{"compound": "H2Te2Ti", "space_group": "C2/m, #12", "method": "r²SCAN+rVV10", "permittivity at 633 nm (ε1)": 4.5, "permittivity at 633 nm (ε2)": 2.9}
{"compound": "Rb2ReH9", "space_group": "P-62m", "method": "DFT-r2SCAN", "mean Bader charge (Rb) [e]": 0.85, "mean Bader charge (Re) [e]": 1.24, "mean Bader charge (H) [e]": -0.33}
{"compound": "Tl2Cu2ZrS4", "space_group": "C2/m", "method": "DFT-HSE06", "theoretical least direct gap [eV]": 1.06, "theoretical band gap with spin-orbit coupling [eV]": 1.05, "theoretical least direct gap with spin-orbit coupling [eV]": 1.05}
{"compound": "BiHfPZr", "space_group": "P-6m2, #187", "method": "DFT-r2SCAN", "states at the Fermi level per eV per atom of its element (Hf 5d)": 0.39, "states at the Fermi level per eV per atom of its element (Zr 4d)": 0.46, "states at the Fermi level per eV per atom of its element (Bi 6s)": 0.007, "states at the Fermi level per eV per atom of its element (Bi 6p)": 0.050, "states at the Fermi level per eV per atom of its element (P 3p)": 0.020}
{"compound": "As4BeCdSi2", "space_group": "I-4, #82", "method": "DFT-r2SCAN", "electron effective mass [electron masses]": 0.34}
{"compound": "Be3Cu4Sc2", "space_group": "Fmmm, #69", "method": "DFT-r2SCAN", "width of hyperbolic range [eV]": 0.00, "mean interband ε2 from 800 to 2500 nm": 32}
{"compound": "Tutton salt Cs2Mg(SO4)2·6H2O", "method": "DFT-r2SCAN", "mean Bader basin volume (Cs) [Å³]": 36.6, "mean Bader basin volume (Mg) [Å³]": 4.7, "mean Bader basin volume (H) [Å³]": 1.7, "mean Bader basin volume (S) [Å³]": 3.6, "mean Bader basin volume (O) [Å³]": 18.0}
{"compound": "La2Ru2Zn", "space_group": "C2/c, #15", "method": "DFT-r2SCAN", "field gradient Vzz (La) [×10²¹ V/m²]": 18.6, "field gradient's asymmetry (La)": 0.07, "quadrupole coupling size (La) [MHz]": 92.5, "highest NQR line (La) [MHz]": 19.8, "field gradient Vzz (Ru) [×10²¹ V/m²]": -12.9, "field gradient's asymmetry (Ru)": 0.87}
{"compound": "SrAl2SnS6", "space_group": "C2/c", "method": "r²SCAN+rVV10", "nearest neighbours (Al–S) [Å]": 2.21, "nearest neighbours (Sn–S) [Å]": 2.51, "nearest neighbours (Sr–S) [Å]": 3.02}
{"compound": "HgKS3Sb", "space_group": "C2/c, #15", "method": "r²SCAN+rVV10", "bulk over shear modulus": 1.96, "longitudinal sound speed [km/s]": 2.77, "transverse sound speed [km/s]": 1.52, "mean sound speed [km/s]": 1.70, "Debye temperature [K]": 170, "minimum lattice thermal conductivity [W/(m K)]": 0.36}
{"compound": "K3Mn2O8", "space_group": "C2/m, #12", "method": "DFT-HSE06", "sizes of the largest moments within atomic spheres (Mn) [μB]": 0.51}
{"compound": "YRuGe", "space_group": "Pnma", "method": "DFT-r2SCAN", "resistivity times mean free path along worst axis [×10⁻¹⁶ Ω m²]": 29.2}